DFT (PBE) gives PtInAl (space group F-43m) (+3.6% biaxial strain in the (001) plane, other dimensions held) an electronic DOS in a window of about ±0.2 eV centered on the Fermi energy of 0.415 states/eV per atom, a Fermi-surface average of vF of 10.23 10⁵ m/s, a strain-induced change in total energy of 34.72 meV per atom and a mean in-plane stress σ∥ (positive = tensile) of 7.080 GPa.
MS2 gives NbGe (space group F4̄3m) an electronic DOS in a window of about ±0.2 eV centered on the Fermi energy of 0.967 states/eV per atom and a Fermi-surface average of vF of 3.355 10⁵ m/s.
PBE+D3(BJ) predicts that zirconium disulphide (space group P3̄m1) (on the lattice of TiS2) has an electronic DOS in a window of about ±0.2 eV centered on the Fermi energy of 0.116 states/eV per atom.
DFT (PBEsol) gives corundum vanadium trioxide (-2.4% uniaxial strain along [0001]) (remark: doubtful) an electronic DOS in a window of about ±0.2 eV centered on the Fermi energy of 0.341 states/eV per atom and a spin polarization ratio near the Fermi energy of 44.93 %.
r²SCAN+rVV10 predicts that Pt₃Ni₃GeSi₂ (space group Pm) has an electronic DOS in a window of about ±0.2 eV centered on the Fermi energy of 0.228 states/eV per atom.
DFT (PBEsol) predicts that PtNiGe (space group P63/mmc) has an electronic DOS in a window of about ±0.2 eV centered on the Fermi energy of 0.602 states/eV per atom.
rSCAN gives Nb₂AsP (space group Imm2) (+4.5% shear strain between [010] and [100]) (remark: doubtful) an electronic DOS in a window of about ±0.2 eV centered on the Fermi energy of 0.155 states/eV per atom and a Fermi-surface average of vF of 3.203 10⁵ m/s.
DFT (PBE) predicts that Mo₃CrCN₃ (space group Pm) has an electronic DOS in a window of about ±0.2 eV centered on the Fermi energy of 0.560 states/eV per atom.
DFT (PBEsol) gives W2Mo3 (space group R-3m) (at 5 GPa) an electronic DOS in a window of about ±0.2 eV centered on the Fermi energy of 0.770 states/eV per atom.
RPBE gives Ge₃Si₂C₃ (space group P3m1) an electronic DOS in a window of about ±0.2 eV centered on the Fermi energy of 0.117 states/eV per atom.
DFT (r2SCAN) gives Ni6Si2Ge (space group P-6) (at 20 GPa) an electronic DOS in a window of about ±0.2 eV centered on the Fermi energy of 0.365 states/eV per atom.
DFT (PBE) gives a sheet of WVSe3Te an electronic DOS in a window of about ±0.2 eV centered on the Fermi energy of 0.438 states/eV per atom, a spin polarization ratio near the Fermi energy of -16.14 % and a maximum local spin moment of 0.669 μ_B.
DFT (LDA) gives CoNiSi₂ (space group Pmn2₁) an electronic DOS in a window of about ±0.2 eV centered on the Fermi energy of 0.360 states/eV per atom.
DFT (PBEsol) gives Fe5Ni3 (space group C222) (+2% biaxial strain in the (001) plane) an electronic DOS in a window of about ±0.2 eV centered on the Fermi energy of 0.880 states/eV per atom, a spin polarization ratio near the Fermi energy of -52.19 %, a maximum local spin moment of 2.587 μ_B, a strain-induced change in total energy of 9.623 meV per atom and a mean in-plane stress σ∥ (positive = tensile) of 7.178 GPa.
RPBE predicts that SnCdTe2 (space group R-3m) (+1.12% shear strain between [0001] and [11-20]) has an electronic DOS in a window of about ±0.2 eV centered on the Fermi energy of 0.239 states/eV per atom and a Fermi-surface average of vF of 6.107 10⁵ m/s.
DFT (PBEsol) predicts that hexagonal nickel monoselenide (space group P6₃/mmc) has an electronic DOS in a window of about ±0.2 eV centered on the Fermi energy of 0.633 states/eV per atom.
DFT (r2SCAN) predicts that CrCoBr₄ (space group Cmmm) (at 4 GPa) has an electronic DOS in a window of about ±0.2 eV centered on the Fermi energy of 0.435 states/eV per atom, a spin polarization ratio near the Fermi energy of 100 % and a maximum local spin moment of 3.210 μ_B.
DFT (PBEsol) predicts that IrCo₂Ni (space group Pmmm) (+3.6% shear strain between [010] and [001]) (remark: not the ground state) has an electronic DOS in a window of about ±0.2 eV centered on the Fermi energy of 1.568 states/eV per atom, a Fermi-surface average of vF of 2.355 10⁵ m/s, a spin polarization ratio near the Fermi energy of -26.54 % and a maximum local spin moment of 1.571 μ_B.
DFT (PBEsol) gives CuCoNiAl₃ (space group P3m1) an electronic DOS in a window of about ±0.2 eV centered on the Fermi energy of 0.422 states/eV per atom.
DFT (LDA) predicts that Rh₂NiCu (space group Cm) has an electronic DOS in a window of about ±0.2 eV centered on the Fermi energy of 1.459 states/eV per atom and a Fermi-surface average of vF of 2.055 10⁵ m/s.
DFT (PBE) gives delta-AuSn (space group P63/mmc) (-3% biaxial strain in the (11-20) plane) an electronic DOS in a window of about ±0.2 eV centered on the Fermi energy of 0.341 states/eV per atom.
r²SCAN+rVV10 predicts that CuSbCl₂I₂ (space group P3m1) (at 3 GPa) has an electronic DOS in a window of about ±0.2 eV centered on the Fermi energy of 0.552 states/eV per atom.
DFT (PBEsol) gives CrFe₄ (space group C2/m) (+2.4% uniaxial strain along [001]) (remark: doubtful) an electronic DOS in a window of about ±0.2 eV centered on the Fermi energy of 0.844 states/eV per atom, a spin polarization ratio near the Fermi energy of 26.91 %, a maximum local spin moment of 2.262 μ_B, a strain-induced change in total energy of 6.329 meV per atom and a uniaxial normal stress (compression negative) of 7.717 GPa.
DFT (PBE) predicts that fcc indium metal has an electronic DOS in a window of about ±0.2 eV centered on the Fermi energy of 0.478 states/eV per atom, a Fermi-surface average of vF of 13.81 10⁵ m/s, a Voigt–Reuss–Hill shear modulus of 3.03 GPa, an aggregate Young's modulus Y (VRH) of 8.82 GPa, a C11 of 35.89 GPa and a C12 of 35.06 GPa. Measurements on In (A6 (tetragonal), I4/mmm) find a shear modulus of 3.63 GPa. Measurements on In (I4/mmm) find a Young's modulus of 10.49 GPa (293 K, annealed).
DFT (r2SCAN) gives Hg₄SeSTe₂ (space group P4/mmm) (on the lattice of Pb4SeSTe2) an electronic DOS in a window of about ±0.2 eV centered on the Fermi energy of 0.680 states/eV per atom.
DFT (PBE) gives ZrTa₂C₃ (space group P3̄m1) an electronic DOS in a window of about ±0.2 eV centered on the Fermi energy of 0.286 states/eV per atom.
DFT (LDA) gives Si₃CGe₂ (space group P3m1) an electronic DOS in a window of about ±0.2 eV centered on the Fermi energy of 0.134 states/eV per atom.
DFT (PBE) gives a 2D sheet of WPt₂S₆ an electronic DOS in a window of about ±0.2 eV centered on the Fermi energy of 0.617 states/eV per atom.
DFT (PBE) gives hexagonal iron monotelluride (space group P6₃/mmc) (remark: doubtful) an electronic DOS in a window of about ±0.2 eV centered on the Fermi energy of 1.019 states/eV per atom and a Fermi-surface average of vF of 2.758 10⁵ m/s.
AM05 gives tantalum monophosphide (space group P6̄m2) an electronic DOS in a window of about ±0.2 eV centered on the Fermi energy of 0.144 states/eV per atom.
vdW-DF gives LaPdInGa (space group Cmmm) (remark: doubtful: it relaxed to a cell whose proportions differ from the given one's by over 8%) an electronic DOS in a window of about ±0.2 eV centered on the Fermi energy of 0.729 states/eV per atom.
PBE+D3(BJ) predicts that MoVS₂Se₂ (space group P6̄m2) has an electronic DOS in a window of about ±0.2 eV centered on the Fermi energy of 0.426 states/eV per atom, a spin polarization ratio near the Fermi energy of -44.59 % and a maximum local spin moment of 0.631 μ_B.